Task: estimate the r²SCAN on HSE06 geometries result for a Mg–Sc defect pair (MgSi–ScSi) in 4H-SiC (4H polytype, charge +1, spin 2, on the hexagonal site of Si and the quasi-cubic site of Si, about Cs symmetry, nucleus: C with 2 Si at 1.82 Å, 1 Mg at 2.09 Å and 1 Sc at 2.16 Å, 3.3 Å from the atom with the most spin) (remark: the ground state is unsure; in a test radical the isotropic part was over 25% off the all-electron value).
Answer: isotropic ¹³C hyperfine coupling a 18.2 MHz and axial ¹³C hyperfine coupling b (A∥ = a + 2b) 12.1 MHz

Task: estimate the r²SCAN on HSE06 geometries result for a substitutional W dopant (WC) in diamond (C) (charge +1, spin 1/2, about D2d symmetry, nucleus: C with 4 C at 1.52 to 1.54 Å, 5.06 Å from the atom with the most spin, mean of 8 alike) (remark: in a test radical the isotropic part was over 25% off the all-electron value).
Answer: isotropic ¹³C hyperfine coupling a 1.62 MHz and axial ¹³C hyperfine coupling b (A∥ = a + 2b) 0.18 MHz

Q: What does HSE give for C on P's site next to a vacancy of P in zinc-blende InP [F-43m] (charge +1, spin 1/2, about Cs symmetry, nucleus: C with 4 In at 2.17 to 2.26 Å, part of the defect, 6.62 Å from the atom with the most spin) (remark: this charge is never the stable one)?
A: The isotropic ¹³C hyperfine coupling a is 0.37 MHz, the axial ¹³C hyperfine coupling b (A∥ = a + 2b) is 0.67 MHz, the net spin on the atom (in its Voronoi cell) is 0.006 electrons and the net p spin on the atom (in its PAW sphere) is 0.003 electrons.

Task: estimate the r²SCAN on HSE06 geometries result for a C–Sn defect pair (CO–SnHf) in m-HfO2 (charge -1, spin 1/2, on the O site with 4 Hf at a mean 2.20 Å, about C1 symmetry, nucleus: C with 1 Sn at 2.06 Å and 3 Hf at 2.24 to 2.31 Å, part of the defect and with the most spin) (remark: this charge is never the stable one; in a test radical the isotropic part was over 25% off the all-electron value).
Answer: isotropic ¹³C hyperfine coupling a 93.7 MHz and axial ¹³C hyperfine coupling b (A∥ = a + 2b) 62.9 MHz

Q: What does PBEsol on HSE06 geometries give for a C–H defect pair (C_B–H_i) in hexagonal BN (at the measured lattice, charge +1, spin 1/2, about C3v symmetry, nucleus: C with 1 H at 1.20 Å and 3 N at 1.43 Å, part of the defect, 1.2 Å from the atom with the most spin) (remark: this charge is never the stable one)?
A: The isotropic ¹³C hyperfine coupling a is 3.65 MHz, the axial ¹³C hyperfine coupling b (A∥ = a + 2b) is 12.7 MHz and the net spin on the atom (in its Voronoi cell) is 0.048 electrons.

Task: estimate the PBEsol on HSE06 geometries result for C on O's site next to Ca on Al's site in α-Al2O3 [R-3c] (charge 0, spin 1/2, about C1 symmetry, nucleus: C with 1 O at 1.51 Å, 3 Al at 1.91 to 2.14 Å and 1 Ca at 2.31 Å, part of the defect and with the most spin) (remark: this charge is never the stable one).
Answer: isotropic ¹³C hyperfine coupling a 42.2 MHz, axial ¹³C hyperfine coupling b (A∥ = a + 2b) 61.5 MHz and net spin on the atom (in its Voronoi cell) 0.584 electrons